At the HSE06 hybrid DFT level, a threefold-coordinated As with a dangling bond, bonded to one As, one Ga and one In, near the interface of Al2O3 on the As-terminated In0.5Ga0.5As(001) surface (site in In0.5Ga0.5As, distance to interface 2 = 1.3 Å, lower (001) face with As termination, next to Al2O3) (remark: one site in one model; one charge is only metastable; the defect moves or rebonds away from this site; this method failed its lab check on Si and SiC) shows a +1/-1 trap level above the In0.5Ga0.5As valence band edge of -0.08 eV, a (+1/-1) charge transition level below the CBM of In0.5Ga0.5As of 0.60 eV, a (+1/-1) charge transition level above the VBM of amorphous Al2O3 of 3.50 eV and a CTL (+1/-1) depth below the a-Al2O3 CBM of 1.94 eV.